* TaSb3O8 (Pc), (001) surface: r2SCAN surface energy 0.51 J/m2
* V64Al31GeC32 (#187): r2SCAN volume 11.8 Å³/atom
* ScSbTe3 (#160), gap: HSE06, wavelength: 589, thickness: 500: r2SCAN with independent particles and HSE06's gap spread of the onset of absorption between polarisations 0.00 eV, absorption coefficient at 589 nm 47.49 per μm, limiting solar efficiency of a film 500 nm thick 28.4 %, electronic permittivity by independent particles 17.99
* PbGe4Te4Se (#160): vdW-DF-cx computed band gap 0.55 eV